{"formula": "CaSc2Zn9", "sg": "R-3m", "xc": "r2SCAN meta-GGA", "L*": 74, "CIE a*": 8, "CIE b*": 0.00, "chroma in the CIE L*a*b* colour space": 8}
{"formula": "tetragonal Sc3 Te1", "sg": "P4/mmm, #123", "xc": "r2SCAN meta-GGA", "intraband plasma frequency [eV]": 2.91, "Fermi velocity v_F (rms) [×10⁵ m/s]": 2.92, "resistivity–mean free path product (ρλ) [×10⁻¹⁶ Ω m²]": 19.5, "smallest principal plasma frequency [eV]": 2.52, "largest intraband plasma frequency [eV]": 3.55, "resistivity scaling figure of merit ρλ for the best axis [×10⁻¹⁶ Ω m²]": 14.2}
{"formula": "Ba4Ag3Ga", "sg": "Pmm2", "xc": "r2SCAN meta-GGA", "main component V_zz of the EFG tensor at Ga [×10²¹ V/m²]": 3.14, "η of the EFG at Ga": 0.97, "magnitude of e²qQ/h at the Ga site [MHz]": 13.0, "highest nuclear quadrupole resonance frequency of gallium [MHz]": 7.44}
{"formula": "monoclinic Ce2 Na1 Rb3 Se6", "sg": "C2/m, #12", "xc": "r2SCAN+rVV10", "energy offset between the first and second valence bands [eV]": 0.00}
{"formula": "tetragonal Cu2 Zn1", "sg": "I4_1/amd, #141", "xc": "r2SCAN meta-GGA", "absorption cross section per unit volume of a small sphere in water from 400 to 700 nm [μm²/μm³]": 27, "absorption cross section per unit volume of a small sphere in water from 700 to 1350 nm [μm²/μm³]": 0.70}
{"formula": "half-Heusler YAuSn", "xc": "r2SCAN meta-GGA", "minimum gold–tin bond distance d_min [Å]": 2.90, "minimum yttrium–gold bond distance d_min [Å]": 2.90}
{"formula": "rhombohedral F6 Mn1 Zn2", "sg": "R3, #146", "xc": "r2SCAN+U", "magnetization [T]": 0.50}
{"formula": "monoclinic Ag3 Ga1 S3", "sg": "P2_1/c, #14", "xc": "r2SCAN meta-GGA", "energy offset between the first and second valence bands [eV]": 0.20}
{"formula": "Ti3Pd2Zn3", "sg": "Immm", "xc": "r2SCAN meta-GGA", "Ti 3d orbital occupancy per atom": 3.1, "barycentre of the filled part of the Ti 3d band referenced to the Fermi energy [eV]": -1.68, "Pd 4d orbital occupancy per atom": 9.3, "barycentre of the filled part of the Pd 4d band referenced to the Fermi energy [eV]": -3.79, "Zn 3d orbital occupancy per atom": 9.9, "barycentre of the filled part of the Zn 3d band referenced to the Fermi energy [eV]": -7.39}
{"formula": "rhombohedral Pd8 Pt1 Sr3", "sg": "R-3m, #166", "xc": "r2SCAN meta-GGA", "ħω_p (intraband, unscreened) [eV]": 2.76, "minimum unscreened plasma energy over polarizations [eV]": 2.08, "energy of the lowest-lying plasmon [eV]": 8.78, "negative of the ratio of the real to the imaginary part of the permittivity at 633 nm": 0.25, "solar absorptivity of the opaque material [%]": 41, "T_lum (film thickness 10 nm) [%]": 27}
{"formula": "tetragonal Bi2 Br1 Cl1 O2", "sg": "P4mm, #99", "xc": "r2SCAN + SOC", "valence-band spin-splitting energy [meV]": 28, "conduction-band spin splitting Δ_c [meV]": 10, "conduction-band spin-splitting constant α [eV Å]": 0.28}
{"formula": "tetragonal Ag2 Al1 Se4 Tl1", "sg": "I-4, #82", "xc": "r2SCAN+rVV10", "atomic volume [Å³ per atom]": 26}
{"formula": "tetragonal Al1 Au2 Ga1 Se4", "sg": "I-4, #82", "xc": "r2SCAN+rVV10 shifted to the HSE06 gap", "long-wavelength index of refraction": 3.03, "ion-clamped dielectric constant": 9.18, "refractive index at a wavelength of 589 nm": 3.21, "long-wavelength Δn": 0.005, "Δn at 589 nm": 0.172, "direct absorption onset at α = 1 μm⁻¹ [eV]": 0.77}
{"formula": "Ni9Al2Sn", "sg": "P4/mmm", "xc": "r2SCAN meta-GGA", "magnetization [T]": 0.18, "spin polarization of the density of states at the Fermi level [%]": -65}
{"formula": "monoclinic C1 S2 Se3 Y6", "sg": "C2/m, #12", "xc": "r2SCAN meta-GGA", "Y 4d orbital occupancy per atom": 2.1, "C 2p orbital occupancy per atom": 3.4, "barycentre of the filled part of the C 2p band referenced to the Fermi energy [eV]": -2.65, "Se 4p orbital occupancy per atom": 4.7, "barycentre of the filled part of the Se 4p band referenced to the Fermi energy [eV]": -4.67, "S 3p orbital occupancy per atom": 4.6}
{"formula": "δ-Pu", "sg": "Fm-3m", "xc": "r2SCAN meta-GGA", "ħω_p (intraband, unscreened) [eV]": 5.29, "energy of the lowest-lying plasmon [eV]": 12.39, "negative of the ratio of the real to the imaginary part of the permittivity at 633 nm": 0.41, "solar absorptivity of the opaque material [%]": 28, "T_lum (film thickness 10 nm) [%]": 12, "⟨ε_2^inter⟩ (800–2500 nm)": 77}